Computed values

| Crystal | Symmetry | Case | Method | Remark | Result |
|---|---|---|---|---|---|
| Cs2S2 | Immm | electrons | HSE06 with spin–orbit coupling | - | S (600 K, doping 1e+18 cm⁻³) -587 uV/K; S (600 K, doping 1e+19 cm⁻³) -389 uV/K; S (600 K, doping 1e+20 cm⁻³) -201 uV/K; S (600 K, doping 1e+21 cm⁻³) -63 uV/K |
| ZnLa2BaS5 | I4/mcm, #140 | holes | HSE06 with spin–orbit coupling | - | S (600 K, doping 1e+18 cm⁻³) 626 uV/K; S (600 K, doping 1e+19 cm⁻³) 429 uV/K; S (600 K, doping 1e+20 cm⁻³) 242 uV/K; S (600 K, doping 1e+21 cm⁻³) 91 uV/K |
| LiNH3I | Cmc2_1, #36 | electrons | r²SCAN with spin–orbit coupling | - | S (600 K, doping 1e+18 cm⁻³) -464 uV/K; S (600 K, doping 1e+19 cm⁻³) -270 uV/K; S (600 K, doping 1e+20 cm⁻³) -104 uV/K |
| GaZn2CuTe4 | I-42m, #121 | electrons | r²SCAN with spin–orbit coupling | The undoped crystal's own electrons and holes change the coefficient by 10 μV/K or more up to 10¹⁸ per cm³ at 900 K, and the second set's often at heavier doping and lower temperature too. Those values hang on the gap, and on giving electrons and holes the same relaxation time. r2SCAN usually makes a gap too narrow. HSE06 gives these bands a gap of 1.54 eV | S (600 K, doping 1e+18 cm⁻³) -502 uV/K; S (600 K, doping 1e+19 cm⁻³) -308 uV/K; S (600 K, doping 1e+20 cm⁻³) -145 uV/K; S (600 K, doping 1e+21 cm⁻³) -65 uV/K |
| GeSeS | P2_1/c, #14 | electrons | r²SCAN with spin–orbit coupling | - | S (600 K, doping 1e+18 cm⁻³) -598 uV/K; S (600 K, doping 1e+19 cm⁻³) -401 uV/K; S (600 K, doping 1e+20 cm⁻³) -212 uV/K; S (600 K, doping 1e+21 cm⁻³) -74 uV/K |
| BaSbO4B | Pnma, #62 | electrons | r²SCAN with spin–orbit coupling | - | S (600 K, doping 1e+18 cm⁻³) -652 uV/K; S (600 K, doping 1e+19 cm⁻³) -455 uV/K; S (600 K, doping 1e+20 cm⁻³) -264 uV/K; S (600 K, doping 1e+21 cm⁻³) -117 uV/K |
| RbCdCO3F | P-6m2, #187 | electrons | r²SCAN with spin–orbit coupling | - | S (600 K, doping 1e+18 cm⁻³) -476 uV/K; S (600 K, doping 1e+19 cm⁻³) -281 uV/K; S (600 K, doping 1e+20 cm⁻³) -111 uV/K |
| MoYN3 | C2/c, #15 | holes | r²SCAN with spin–orbit coupling | - | S (600 K, doping 1e+18 cm⁻³) 645 uV/K; S (600 K, doping 1e+19 cm⁻³) 448 uV/K; S (600 K, doping 1e+20 cm⁻³) 258 uV/K; S (600 K, doping 1e+21 cm⁻³) 126 uV/K |
| Pd3TlH | Pm-3m | electrons | HSE06 with spin–orbit coupling | - | S (600 K, doping 1e+18 cm⁻³) 15 uV/K; S (600 K, doping 1e+19 cm⁻³) 15 uV/K; S (600 K, doping 1e+20 cm⁻³) 15 uV/K; S (600 K, doping 1e+21 cm⁻³) 10 uV/K |
| C12H18BaN8O10 | C2 | electrons | r²SCAN with spin–orbit coupling | The electrons are so heavy that they may hop rather than move in bands, which the calculation assumes | S (600 K, doping 1e+18 cm⁻³) -765 uV/K; S (600 K, doping 1e+19 cm⁻³) -567 uV/K; S (600 K, doping 1e+20 cm⁻³) -368 uV/K; S (600 K, doping 1e+21 cm⁻³) -165 uV/K |
| LaInTe2 | Amm2 | electrons | HSE06 with spin–orbit coupling | - | S (600 K, doping 1e+18 cm⁻³) -374 uV/K; S (600 K, doping 1e+19 cm⁻³) -321 uV/K; S (600 K, doping 1e+20 cm⁻³) -149 uV/K; S (600 K, doping 1e+21 cm⁻³) -62 uV/K |
| ScGaO3 | P63cm | electrons | r²SCAN with spin–orbit coupling | - | S (600 K, doping 1e+18 cm⁻³) -478 uV/K; S (600 K, doping 1e+19 cm⁻³) -283 uV/K; S (600 K, doping 1e+20 cm⁻³) -117 uV/K |
| NaCsTe | P4/nmm, #129 | holes | HSE06 with spin–orbit coupling | - | S (600 K, doping 1e+18 cm⁻³) 588 uV/K; S (600 K, doping 1e+19 cm⁻³) 391 uV/K; S (600 K, doping 1e+20 cm⁻³) 205 uV/K; S (600 K, doping 1e+21 cm⁻³) 99 uV/K |
| Sr2VN3 | Cmce | holes | HSE06 with spin–orbit coupling | - | S (600 K, doping 1e+18 cm⁻³) 670 uV/K; S (600 K, doping 1e+19 cm⁻³) 472 uV/K; S (600 K, doping 1e+20 cm⁻³) 275 uV/K; S (600 K, doping 1e+21 cm⁻³) 94 uV/K |
| Sn4TeSe2S | P2/m | electrons | r²SCAN with spin–orbit coupling | The undoped crystal's own electrons and holes change the coefficient by 10 μV/K or more up to 10²⁰ per cm³ at 300 K, up to 10²⁰ at 600 K and up to 10²⁰ at 900 K, and the second set's often at heavier doping and lower temperature too. Those values, of which some even have their sign reversed, hang on the overlap, and on giving electrons and holes the same relaxation time. r2SCAN can close a real gap. HSE06 gives these bands no gap | S (600 K, doping 1e+18 cm⁻³) -33 uV/K; S (600 K, doping 1e+19 cm⁻³) -41 uV/K; S (600 K, doping 1e+20 cm⁻³) -68 uV/K; S (600 K, doping 1e+21 cm⁻³) -59 uV/K |
| primitive-mixed CuAu SnZnCu2S4 | - | holes | r²SCAN with spin–orbit coupling | The undoped crystal's own electrons and holes change the coefficient by 10 μV/K or more up to 10¹⁸ per cm³ at 300 K, up to 10²⁰ at 600 K and up to 10²⁰ at 900 K, and the second set's often at heavier doping and lower temperature too. Those values, of which some even have their sign reversed, hang on the gap, and on giving electrons and holes the same relaxation time. r2SCAN usually makes a gap too narrow. HSE06 gives these bands a gap of 0.98 eV | S (600 K, doping 1e+18 cm⁻³) -69 uV/K; S (600 K, doping 1e+19 cm⁻³) 96 uV/K; S (600 K, doping 1e+20 cm⁻³) 277 uV/K; S (600 K, doping 1e+21 cm⁻³) 130 uV/K |